Computed values

Calculations on the Si–N bond-breaking reaction between HF2⁻ and Si(OH)2-NH in the Si3N4 model ring Si(OH)2NH(SiH2NH)3 under aqueous conditions (1 M etchant, 3 more waters treated explicitly, associative channel, distinct from the lowest-lying path found) with LC-ωPBE-D3(BJ)/SMD//B3LYP-D4 (remark: this method missed its lab check; ωB97M-V's Si-N barriers are far below those from measured etch rates) yield a ΔG‡ at 25 °C (maximum rise in G from the reactants or any prior minimum) of 64.7 kJ/mol. Calculations on the aqueous cleavage of the Si-Si bond of SiH2-SiH2 in the ring SiH2(SiH2)3 (a cluster model of amorphous silicon) by F⁻ (3 added explicit waters, c(etchant) = 1 mol/L, along the associative path) with ωB97M-V/C-PCM//B3LYP-D4 (remark: this method missed its lab check) yield a ΔG‡ at 25 °C (maximum rise in G from the reactants or any prior minimum) of 46.6 kJ/mol and a log10 of the per-bond transition state theory rate in s⁻¹ at 25 °C in 1 M etchant of 4.6. With r2SCAN-D4/SMD//B3LYP-D4, we obtain for the aqueous cleavage of the Si-O bond of Si(OSiH3)2(SiH3)-OSiH3 (a cluster model of silicon's native oxide) by HF (3 further explicit waters, etchant at 1 mol/L, associative path) (remark: this method missed its lab check) a ΔG‡ at 25 °C (maximum rise in G from the reactants or any prior minimum) of 50.6 kJ/mol and a log10 of the per-bond transition state theory rate in s⁻¹ at 25 °C in 1 M etchant of 3.9. With ωB97M-V/C-PCM//B3LYP-D4, we obtain for Si–N bond cleavage by F⁻ in the silicon nitride cluster model Si(NHSiH3)2(NH2)-NHSiH3 in aqueous solution (3 added explicit waters, c(etchant) = 1 mol/L, along the associative path) (remark: this method missed its lab check; ωB97M-V's Si-N barriers are far below those from measured etch rates) a ΔG‡ at 25 °C (maximum rise in G from the reactants or any prior minimum) of 80.3 kJ/mol and a log10 of the per-bond transition state theory rate in s⁻¹ at 25 °C in 1 M etchant of -1.3. With ωB97M-V/SMD//B3LYP-D4, we obtain for the aqueous cleavage of the Si-O bond of Si(CH3)3-OSiH3 (a cluster model of a low-k organosilicate) by NH2OH (by its O) (3 added explicit waters, c(etchant) = 1 mol/L, along the associative path) (remark: this method missed its lab check) a ΔG‡ at 25 °C (maximum rise in G from the reactants or any prior minimum) of 109.8 kJ/mol, a log10 of the per-bond transition state theory rate in s⁻¹ at 25 °C in 1 M etchant of -6.4 and a log10 k_Eyring (second order, per bond, k in L mol⁻¹ s⁻¹, dilute limit, 25 °C) of -6.4. With r2SCAN-D4/SMD//B3LYP-D4, we obtain for the aqueous cleavage of the Ge-H bond of Ge(GeH3)F2-H (a cluster model of germanium) by HF2⁻ (3 further explicit waters, etchant at 1 mol/L, an alternative to the lowest path found, associative path) (remark: this method missed its lab check; rough, as a constrained structure stands in for a saddle; ωB97M-V's barriers for Ge and SiGe are far above those from measured etch rates) a ΔG‡ at 25 °C (maximum rise in G from the reactants or any prior minimum) of 98.7 kJ/mol. With ωB97M-V/SMD//B3LYP-D4, we obtain for the aqueous etching reaction in which HF acts with ethanoic acid to split the Si–N bond of Si(OH)3-N(SiH3)2 (a model cluster for Si3N4) (1 M pre-complexed etchant, +3 explicit H2O, associative route) (remark: this method missed its lab check; ωB97M-V's Si-N barriers are far below those from measured etch rates) a ΔG‡ at 25 °C (maximum rise in G from the reactants or any prior minimum) of 63.4 kJ/mol and a per-bond log10 TST rate (rate in s⁻¹) for 1 M preassociated etchant at T = 25 °C of 1.7. Calculations on the aqueous cleavage of the Si-C bond of Si(CH3)2(OH)-CH3 (a cluster model of a low-k organosilicate) by OH⁻ (3 further explicit waters, etchant at 1 mol/L, direct path with no adduct) with PBE0-D3(BJ)/SMD//B3LYP-D4 (remark: this method missed its lab check; B3LYP-D4 and ωB97M-V disagree, so the saddle may be misplaced) yield a ΔG‡ at 25 °C (maximum rise in G from the reactants or any prior minimum) of 155.4 kJ/mol and a log10 of the per-bond transition state theory rate in s⁻¹ at 25 °C in 1 M etchant of -14.4. With PBE0-D3(BJ)/SMD//B3LYP-D4, we obtain for the scission of the germanium–oxygen bond in Ge(OH)2F-OSiH3 (a molecular model for the oxide of SiGe) by HCl in water (1 M pre-complexed etchant, +3 explicit H2O, associative route) (remark: this method missed its lab check) a ΔG‡ at 25 °C (maximum rise in G from the reactants or any prior minimum) of 32.1 kJ/mol and a per-bond log10 TST rate (rate in s⁻¹) for 1 M preassociated etchant at T = 25 °C of 7.2. With ωB97M-V/C-PCM//B3LYP-D4, we obtain for the breaking of the Ge-O bond in a cluster model of GeO2, GeCl3-OGeH3, by aqueous H2O2 along a pathway that preserves the latter's O-O bond (3 added explicit waters, c(etchant) = 1 mol/L, along the associative path) (remark: this method missed its lab check) a ΔG‡ at 25 °C (maximum rise in G from the reactants or any prior minimum) of 60.5 kJ/mol and a log10 of the per-bond transition state theory rate in s⁻¹ at 25 °C in 1 M etchant of 2.2. Calculations on the aqueous cleavage of the Si-O bond of Si(CH(CH3)2)(OH)2-OSiH3 (a cluster model of a low-k film or a silane's monolayer) by water (helped by H3PO4) (3 added explicit waters, c(etchant) = 1 mol/L, along the associative path) with r2SCAN-D4/SMD//B3LYP-D4 (remark: this method missed its lab check) yield a ΔG‡ at 25 °C (maximum rise in G from the reactants or any prior minimum) of 92.4 kJ/mol and a log10 of the per-bond transition state theory rate in s⁻¹ at 25 °C in 1 M etchant of -3.4. With ωB97M-V/SMD//B3LYP-D4, we obtain for the aqueous cleavage of the Si-O bond of Si(OSiH3)3-OH (a cluster model of SiO2) by acid hydrolysis with H3O⁺ (3 further explicit waters, etchant at 1 mol/L, associative path) (remark: this method missed its lab check; probably too high, as the hydronium must stay beside the bond) a ΔG‡ at 25 °C (maximum rise in G from the reactants or any prior minimum) of 77.3 kJ/mol, a log10 of the per-bond transition state theory rate in s⁻¹ at 25 °C in 1 M etchant of -0.8 and a log10 k_Eyring (second order, per bond, k in L mol⁻¹ s⁻¹, dilute limit, 25 °C) of -0.8. Calculations on the aqueous cleavage of the Si-Si bond of SiH(GeH3)(SiH3)-SiH3 (a cluster model of SiGe) by F⁻ (3 further explicit waters, etchant at 1 mol/L, associative path) with LC-ωPBE-D3(BJ)/SMD//B3LYP-D4 (remark: this method missed its lab check) yield a ΔG‡ at 25 °C (maximum rise in G from the reactants or any prior minimum) of 131.9 kJ/mol and a log10 of the per-bond transition state theory rate in s⁻¹ at 25 °C in 1 M etchant of -10.3. With DLPNO-CCSD(T)/CBS//B3LYP-D4 plus ωB97M-V/SMD solvation, we obtain for aqueous-phase HF attack on a GeH2(GeH3)–H cluster representing germanium with cleavage of the Ge–H bond (adduct-free direct pathway, 1 M etchant, 3 added explicit waters) (remark: this method missed its lab check; ωB97M-V's barriers for Ge and SiGe are far above those from measured etch rates) a ΔG‡ at 25 °C (maximum rise in G from the reactants or any prior minimum) of 167.3 kJ/mol and a log10 of the per-bond transition state theory rate in s⁻¹ at 25 °C in 1 M etchant of -16.5. With PBE0-D3(BJ)/SMD//B3LYP-D4, we obtain for aqueous-phase Si–Br bond breaking induced by the OH⁻ ion in Si(SiH3)3–Br (model cluster for halogen-etched silicon) (adduct-free direct pathway, 1 M etchant, 3 added explicit waters) (remark: this method missed its lab check; rough, as its top isn't a saddle) a ΔG‡ at 25 °C (maximum rise in G from the reactants or any prior minimum) of 44.8 kJ/mol and a log10 of the per-bond transition state theory rate in s⁻¹ at 25 °C in 1 M etchant of 4.9. With ωB97M-V/C-PCM//B3LYP-D4, we obtain for the aqueous cleavage of the Si-N bond of SiF-NH at a corner of the cage Si4(NH)6, whose other corners bear H (a cluster model of silicon nitride) by HF with H3O⁺ (3 further explicit waters, etchant at 1 mol/L, its parts already together, associative path) (remark: this method missed its lab check; ωB97M-V's Si-N barriers are far below those from measured etch rates) a ΔG‡ at 25 °C (maximum rise in G from the reactants or any prior minimum) of 14.9 kJ/mol and a per-bond log10 TST rate (rate in s⁻¹) for 1 M preassociated etchant at T = 25 °C of 10.2. Calculations on the aqueous oxidation of the Si-Si bond of SiH3-SiH3 (a cluster model of silicon) by H2O2 with NH3 (3 extra waters included explicitly, relative to the preassociated etchant at 1 M, multistep oxidation path) with ωB97M-V/C-PCM//B3LYP-D4 (remark: this method missed its lab check) yield a ΔG‡ at 25 °C (maximum rise in G from the reactants or any prior minimum) of 87.3 kJ/mol and a per-bond log10 TST rate (rate in s⁻¹) for 1 M preassociated etchant at T = 25 °C of -2.5. With ωB97M-V/SMD//B3LYP-D4, we obtain for the aqueous cleavage of the Si-As bond of Si(OH)3-AsH2 (a cluster model of arsenic-doped silicon) by HF (3 added explicit waters, c(etchant) = 1 mol/L, along the associative path) (remark: this method missed its lab check) a ΔG‡ at 25 °C (maximum rise in G from the reactants or any prior minimum) of 58.5 kJ/mol, a log10 of the per-bond transition state theory rate in s⁻¹ at 25 °C in 1 M etchant of 2.5 and a log10 k_Eyring (second order, per bond, k in L mol⁻¹ s⁻¹, dilute limit, 25 °C) of 2.5. Calculations on the Si–Sn oxidation reaction between HO2⁻ and the Si(OH)3–SnH3 molecular cluster model of SiGeSn in aqueous solution (stepwise oxidation mechanism, 3 additional explicit waters, etchant concentration 1 mol/L) with PBE0-D3(BJ)/SMD//B3LYP-D4 (remark: this method missed its lab check) yield a ΔG‡ at 25 °C (maximum rise in G from the reactants or any prior minimum) of 44.5 kJ/mol and a log10 of the per-bond transition state theory rate in s⁻¹ at 25 °C in 1 M etchant of 5.0. With ωB97M-V/C-PCM//B3LYP-D4, we obtain for the aqueous cleavage of the Si-O bond of Si(OH)2-O in the ring Si(OH)2O(SiH2O)3 (a cluster model of SiO2) by HF with H3O⁺ (1 M pre-complexed etchant, +3 explicit H2O, associative route) (remark: this method missed its lab check) a ΔG‡ at 25 °C (maximum rise in G from the reactants or any prior minimum) of 76.8 kJ/mol and a per-bond log10 TST rate (rate in s⁻¹) for 1 M preassociated etchant at T = 25 °C of -0.7. With ωB97M-V/SMD//B3LYP-D4, we obtain for the aqueous cleavage of the Si-O bond of SiH2(SiH3)-OH (a cluster model of silicon) by HF (3 further explicit waters, etchant at 1 mol/L, associative path) (remark: this method missed its lab check) a ΔG‡ at 25 °C (maximum rise in G from the reactants or any prior minimum) of 57.4 kJ/mol, a log10 of the per-bond transition state theory rate in s⁻¹ at 25 °C in 1 M etchant of 2.7 and a log10 k_Eyring (second order, per bond, k in L mol⁻¹ s⁻¹, dilute limit, 25 °C) of 2.7. Calculations on the acid-assisted hydrolytic rupture of the Si–F bond in Si(SiH3)3–F (a cluster mimicking halogen-etched silicon) by the H3O⁺ ion in aqueous media (adduct-free direct pathway, 1 M etchant, 3 added explicit waters) with ωB97M-V/SMD//B3LYP-D4 (remark: this method missed its lab check; a structure keeps a stray imaginary mode; rough, as its top isn't a saddle; probably too high, as the hydronium must stay beside the bond) yield a ΔG‡ at 25 °C (maximum rise in G from the reactants or any prior minimum) of 91.2 kJ/mol, a log10 of the per-bond transition state theory rate in s⁻¹ at 25 °C in 1 M etchant of -3.2 and a log10 k_Eyring (second order, per bond, k in L mol⁻¹ s⁻¹, dilute limit, 25 °C) of -3.2. With LC-ωPBE-D3(BJ)/SMD//B3LYP-D4, we obtain for HCl-induced Ga–O cleavage of Ga(OH)2(H2O)–OZn(OH)(H2O)2 in the aqueous phase (cluster representing an oxide of In, Ga, Zn or Sn, such as IGZO or ITO) (3 extra explicit H2O, [preassociated etchant] = 1 M, via initial coordination of the entering group to the metal) (remark: this method missed its lab check; the metal has fewer neighbors than in many solids, so may react far more easily than its film; the metal may hold too few waters; ωB97M-V's barriers on metals are below measured ones; forms with a further bridge, which can be much lower, were left out) a ΔG‡ at 25 °C (maximum rise in G from the reactants or any prior minimum) of 39.7 kJ/mol and a per-bond log10 TST rate (rate in s⁻¹) for 1 M preassociated etchant at T = 25 °C of 5.8. Calculations on the aqueous cleavage of the Si-O bond of SiF3-OSO2OH (a cluster model of SiO2 in sulfuric acid) by HF2⁻ (1 M etchant, 3 more waters treated explicitly, associative channel, distinct from the lowest-lying path found) with ωB97M-V/SMD//B3LYP-D4 (remark: this method missed its lab check; rough, as a constrained structure stands in for a saddle) yield a ΔG‡ at 25 °C (maximum rise in G from the reactants or any prior minimum) of 25.7 kJ/mol. Calculations on the aqueous cleavage of the Si-Si bond of Si(NH2)3-SiH3 (a cluster model of silicon-rich nitride) by HF (3 further explicit waters, etchant at 1 mol/L, associative path) with ωB97M-V/SMD//B3LYP-D4 (remark: this method missed its lab check; probably overstates the barrier, as another protonated group would leave first) yield a Gibbs free energy barrier at 25 °C (largest rise from the reactants or any preceding minimum, including off-path minima) of 63.9 kJ/mol, a log10 of the per-bond transition state theory rate in s⁻¹ at 25 °C in 1 M etchant of 1.6 and a log10 k_Eyring (second order, per bond, k in L mol⁻¹ s⁻¹, dilute limit, 25 °C) of 9.1. With ωB97M-V/SMD//B3LYP-D4, we obtain for the aqueous cleavage of the Ge-Si bond of GeF3-SiH3 (a cluster model of SiGe) by water (3 further explicit waters, in pure water, an alternative to the lowest path found, associative path) (remark: this method missed its lab check; ωB97M-V's barriers for Ge and SiGe are far above those from measured etch rates) a ΔG‡ at 25 °C (maximum rise in G from the reactants or any prior minimum) of 195.2 kJ/mol. With ωB97M-V/SMD//B3LYP-D4, we obtain for aqueous-phase scission of the tin–oxygen bond in Sn(OH)3-OSn(OH)3 (a molecular model for SnO2) by HF (no further explicit waters, etchant at 1 mol/L, a path on which the metal first binds the new group) (remark: this method missed its lab check; the metal has fewer neighbors than in many solids, so may react far more easily than its film; the metal may hold too few waters; ωB97M-V's barriers on metals are below measured ones; forms with a further bridge, which can be much lower, were left out) a ΔG‡ at 25 °C (maximum rise in G from the reactants or any prior minimum) of 66.4 kJ/mol and a log10 of the per-bond transition state theory rate in s⁻¹ at 25 °C in 1 M etchant of 1.2. Calculations on Si-O bond breaking by F⁻(aq) in SiO2 modeled as a SiF3-OSiH3 cluster (1 M etchant, 3 more waters treated explicitly, associative channel, distinct from the lowest-lying path found) with ωB97M-V/C-PCM//B3LYP-D4 (remark: this method missed its lab check; rough, as a constrained structure stands in for a saddle) yield a ΔG‡ at 25 °C (maximum rise in G from the reactants or any prior minimum) of 43.2 kJ/mol. With DLPNO-CCSD(T)/CBS//B3LYP-D4 plus ωB97M-V/SMD solvation, we obtain for OH⁻-mediated Si–O bond scission in the SiO2 model cluster Si(OH)2F-OSi(OH)3 in water (1 M etchant, 2 more waters treated explicitly, associative channel, distinct from the lowest-lying path found) (remark: this method missed its lab check) a ΔG‡ at 25 °C (maximum rise in G from the reactants or any prior minimum) of 42.7 kJ/mol. With PBE0-D3(BJ)/SMD//B3LYP-D4, we obtain for HF-mediated Si–N bond cleavage in the Si(NHSiH3)2(NH2)-NHSiH3 cluster model of SiN_x in water (1 M etchant, 3 more waters treated explicitly, associative channel, distinct from the lowest-lying path found) (remark: this method missed its lab check; ωB97M-V's Si-N barriers are far below those from measured etch rates) a ΔG‡ at 25 °C (maximum rise in G from the reactants or any prior minimum) of 64.9 kJ/mol. Calculations on the HF-promoted aqueous hydrolysis of Si(OH)2F-F at the Si-F bond (1 M etchant, 3 more waters treated explicitly, associative channel, distinct from the lowest-lying path found) with PBE0-D3(BJ)/SMD//B3LYP-D4 (remark: this method missed its lab check) yield a ΔG‡ at 25 °C (maximum rise in G from the reactants or any prior minimum) of 56.8 kJ/mol. With ωB97M-V/SMD//B3LYP-D4, we obtain for hydrolytic Si–N scission by liquid H2O in a Si(NHSiH3)(NH2)2-NH2 cluster representing silicon nitride (alternative associative route rather than the lowest found, in neat water with 3 additional explicit waters) (remark: this method missed its lab check; ωB97M-V's Si-N barriers are far below those from measured etch rates) a ΔG‡ at 25 °C (maximum rise in G from the reactants or any prior minimum) of 78.4 kJ/mol.